Calculated properties

[rev-vdW-DF2] MoCl₅* + B* → MoCl₄* + BCl* on Mo(321) (16.2 B/nm² precoverage), slab cell with a surface area of 1.11 nm² (remark: this method missed its lab check on clean surfaces' barriers; the search may have missed a lower arrangement of the layer; the clean surface was searched harder than the layer): TS energy shift, covered minus clean surface, gas-referenced = 2.42 eV